Formula & Space group & Case & Functional & Remark & Result \\
\hline
zinc-blende GeSi & F-43m & magnesium-on-germanium substitution, ordered model, neutral, 2 unpaired electrons, 1e20 defects/cm³ & PBEsol (partly with r2SCAN force constants) + T-matrix and Boltzmann transport & the same calculation in r2SCAN missed its lab check; leaves out scattering by the defect's spin or reorientation; the change in the bonds probably reaches beyond the atoms calculated; rough, as its electronic state depends on the k-points; the real, disordered material conducts heat much less well & average rate of phonon scattering by defects at 0.5 THz 0.090 ns⁻¹; average rate of phonon scattering by defects at 1 THz 1.6 ns⁻¹; average rate of phonon scattering by defects at 1.5 THz 12 ns⁻¹; average rate of phonon scattering by defects at 2 THz 100 ns⁻¹; average rate of phonon scattering by defects at 3 THz 84 ns⁻¹; average rate of phonon scattering by defects at 4 THz 78 ns⁻¹ \\
alpha-Al2O3 & R-3c & Ir on Al's site, neutral, 1e20 defects/cm³ & PBEsol (partly with r2SCAN force constants) + T-matrix and Boltzmann transport & the same calculation in r2SCAN missed its lab check & average rate of phonon scattering by defects at 2 THz 4.7 ns⁻¹; average rate of phonon scattering by defects at 3 THz 42 ns⁻¹; average rate of phonon scattering by defects at 4 THz 270 ns⁻¹; average rate of phonon scattering by defects at 6 THz 180 ns⁻¹; average rate of phonon scattering by defects at 8 THz 110 ns⁻¹; average rate of phonon scattering by defects at 12 THz 100 ns⁻¹ \\
B4 ZnO & - & fluorine-on-oxygen substitution, charge +1, no free-carrier scattering, 1e20 defects/cm³ & PBEsol (partly with r2SCAN force constants) + T-matrix and Boltzmann transport & the same calculation in r2SCAN missed its lab check on dopants that give free carriers; the defect's scattering is probably a little low & average rate of phonon scattering by defects at 1.5 THz 0.64 ns⁻¹; average rate of phonon scattering by defects at 2 THz 3.9 ns⁻¹; average rate of phonon scattering by defects at 3 THz 31 ns⁻¹; average rate of phonon scattering by defects at 4 THz 23 ns⁻¹ \\
zinc-blende InP & F-43m & erbium-on-indium substitution, neutral, 1e20 defects/cm³ & r2SCAN + T-matrix and Boltzmann transport & this method missed its lab check & average rate of phonon scattering by defects at 0.5 THz 0.099 ns⁻¹; average rate of phonon scattering by defects at 1 THz 2.9 ns⁻¹; average rate of phonon scattering by defects at 1.5 THz 59 ns⁻¹; average rate of phonon scattering by defects at 2 THz 43 ns⁻¹; average rate of phonon scattering by defects at 3 THz 19 ns⁻¹ \\
β-Ga2O3 & C2/m & interstitial F, charge -1, no free-carrier scattering, 1e20 defects/cm³ & r2SCAN + T-matrix and Boltzmann transport & this method missed its lab check on dopants that give free carriers; the defect's scattering is probably a little low; the longest shear waves are probably too slow & average rate of phonon scattering by defects at 1 THz 0.27 ns⁻¹ \\
3C-SiC & F-43m & chlorine-on-carbon substitution, charge +3, no free-carrier scattering, 1e20 defects/cm³ & r2SCAN + T-matrix and Boltzmann transport & this method missed its lab check on dopants that give free carriers; the defect's scattering is probably a little low & average rate of phonon scattering by defects at 2 THz 0.16 ns⁻¹; average rate of phonon scattering by defects at 3 THz 0.96 ns⁻¹; average rate of phonon scattering by defects at 4 THz 4.1 ns⁻¹; average rate of phonon scattering by defects at 6 THz 90 ns⁻¹; average rate of phonon scattering by defects at 8 THz 160 ns⁻¹; average rate of phonon scattering by defects at 12 THz 96 ns⁻¹ \\
alpha-Ge & - & nickel at an interstitial site, neutral, 1e20 defects/cm³ & PBEsol (partly with r2SCAN force constants) + T-matrix and Boltzmann transport & the same calculation in r2SCAN missed its lab check; the host's gap nearly or wholly closes in this functional; rough, as an atom is too loosely held to be harmonic; sensitive to a small gap between the defect's levels & average rate of phonon scattering by defects at 0.5 THz 0.021 ns⁻¹; average rate of phonon scattering by defects at 1 THz 3.9 ns⁻¹; average rate of phonon scattering by defects at 1.5 THz 22 ns⁻¹; average rate of phonon scattering by defects at 2 THz 56 ns⁻¹; average rate of phonon scattering by defects at 3 THz 74 ns⁻¹; average rate of phonon scattering by defects at 4 THz 7.5 ns⁻¹ \\
diamond cubic Si & Fd-3m & zinc at an interstitial site, charge +1, 1 unpaired electron, no free-carrier scattering, 1e20 defects/cm³ & PBEsol (partly with r2SCAN force constants) + T-matrix and Boltzmann transport & the same calculation in r2SCAN missed its lab check on dopants that give free carriers; leaves out scattering by the defect's spin or reorientation & average rate of phonon scattering by defects at 1 THz 0.28 ns⁻¹; average rate of phonon scattering by defects at 1.5 THz 2.6 ns⁻¹; average rate of phonon scattering by defects at 2 THz 30 ns⁻¹; average rate of phonon scattering by defects at 3 THz 89 ns⁻¹; average rate of phonon scattering by defects at 4 THz 72 ns⁻¹; average rate of phonon scattering by defects at 6 THz 110 ns⁻¹ \\
C & Fd-3m & V on C's site, charge +1, V relaxed off the site, no free-carrier scattering, 1e20 defects/cm³ & r2SCAN + T-matrix and Boltzmann transport & this method missed its lab check on dopants that give free carriers & average rate of phonon scattering by defects at 4 THz 0.89 ns⁻¹; average rate of phonon scattering by defects at 6 THz 7.3 ns⁻¹; average rate of phonon scattering by defects at 8 THz 100 ns⁻¹; average rate of phonon scattering by defects at 12 THz 190 ns⁻¹; average rate of phonon scattering by defects at 16 THz 140 ns⁻¹; average rate of phonon scattering by defects at 24 THz 140 ns⁻¹ \\
wurtzite InN & P63mc & vacancy on In's site, charge -3, no free-carrier scattering, 1e20 defects/cm³ & HSE06 (partly with r2SCAN force constants) + T-matrix and Boltzmann transport & the same calculation in r2SCAN missed its lab check on dopants that give free carriers; the defect's scattering is probably a little low; a lower structure may have been missed; this charge state may not be the stable one & average rate of phonon scattering by defects at 0.5 THz 0.13 ns⁻¹; average rate of phonon scattering by defects at 1 THz 2.1 ns⁻¹; average rate of phonon scattering by defects at 1.5 THz 12 ns⁻¹; average rate of phonon scattering by defects at 2 THz 47 ns⁻¹; average rate of phonon scattering by defects at 3 THz 100 ns⁻¹; average rate of phonon scattering by defects at 4 THz 110 ns⁻¹ \\
zinc-blende BAs & - & copper at an interstitial site, charge +1, no free-carrier scattering, 1e20 defects/cm³ & PBEsol (partly with r2SCAN force constants) + T-matrix and Boltzmann transport & the same calculation in r2SCAN missed its lab check on dopants that give free carriers & average rate of phonon scattering by defects at 1.5 THz 0.45 ns⁻¹; average rate of phonon scattering by defects at 2 THz 2.4 ns⁻¹; average rate of phonon scattering by defects at 3 THz 140 ns⁻¹; average rate of phonon scattering by defects at 4 THz 63 ns⁻¹; average rate of phonon scattering by defects at 6 THz 53 ns⁻¹; average rate of phonon scattering by defects at 8 THz 37 ns⁻¹ \\
ZnInGaO4 & R3m & W on In's site, ordered model, charge +3, no free-carrier scattering, 1e20 defects/cm³ & r2SCAN + T-matrix and Boltzmann transport & this method missed its lab check on dopants that give free carriers; the defect's scattering is probably a little low; the change in the bonds probably reaches beyond the atoms calculated; the real, disordered material conducts heat much less well & average rate of phonon scattering by defects at 0.5 THz 0.14 ns⁻¹; average rate of phonon scattering by defects at 1 THz 2.1 ns⁻¹; average rate of phonon scattering by defects at 1.5 THz 62 ns⁻¹; average rate of phonon scattering by defects at 2 THz 160 ns⁻¹; average rate of phonon scattering by defects at 3 THz 98 ns⁻¹; average rate of phonon scattering by defects at 4 THz 140 ns⁻¹ \\
zinc-blende GaSb & F-43m & Si on Sb's site, charge -1, no free-carrier scattering, 1e20 defects/cm³ & PBEsol (partly with r2SCAN force constants) + T-matrix and Boltzmann transport & the same calculation in r2SCAN missed its lab check on dopants that give free carriers; the defect's scattering is probably a little low; the host's gap nearly or wholly closes in this functional & average rate of phonon scattering by defects at 0.5 THz 0.043 ns⁻¹; average rate of phonon scattering by defects at 1 THz 0.96 ns⁻¹; average rate of phonon scattering by defects at 1.5 THz 11 ns⁻¹; average rate of phonon scattering by defects at 2 THz 37 ns⁻¹; average rate of phonon scattering by defects at 3 THz 17 ns⁻¹ \\
zinc-blende BP & F-43m & hafnium-on-boron substitution, charge +1, Hf relaxed off the site, no free-carrier scattering, 1e20 defects/cm³ & HSE06 (partly with r2SCAN force constants) + T-matrix and Boltzmann transport & the same calculation in r2SCAN missed its lab check on dopants that give free carriers; from a small supercell, whose images affect the defect strongly & average rate of phonon scattering by defects at 1.5 THz 1.8 ns⁻¹; average rate of phonon scattering by defects at 2 THz 9.6 ns⁻¹; average rate of phonon scattering by defects at 3 THz 610 ns⁻¹; average rate of phonon scattering by defects at 4 THz 170 ns⁻¹; average rate of phonon scattering by defects at 6 THz 120 ns⁻¹; average rate of phonon scattering by defects at 8 THz 170 ns⁻¹ \\
zinc-blende GaAs & F-43m & P on Ga's site, neutral, 1e20 defects/cm³ & r2SCAN + T-matrix and Boltzmann transport & this method missed its lab check & average rate of phonon scattering by defects at 0.5 THz 0.98 ns⁻¹; average rate of phonon scattering by defects at 1 THz 39 ns⁻¹; average rate of phonon scattering by defects at 1.5 THz 290 ns⁻¹; average rate of phonon scattering by defects at 2 THz 100 ns⁻¹; average rate of phonon scattering by defects at 3 THz 47 ns⁻¹; average rate of phonon scattering by defects at 4 THz 29 ns⁻¹ \\
2H-AlN & - & zinc-on-aluminum substitution, charge -1, no free-carrier scattering, 1e20 defects/cm³ & r2SCAN + T-matrix and Boltzmann transport & this method missed its lab check on dopants that give free carriers; the defect's scattering is probably a little low & average rate of phonon scattering by defects at 2 THz 0.44 ns⁻¹; average rate of phonon scattering by defects at 3 THz 4.2 ns⁻¹; average rate of phonon scattering by defects at 4 THz 50 ns⁻¹; average rate of phonon scattering by defects at 6 THz 120 ns⁻¹; average rate of phonon scattering by defects at 8 THz 74 ns⁻¹; average rate of phonon scattering by defects at 12 THz 95 ns⁻¹ \\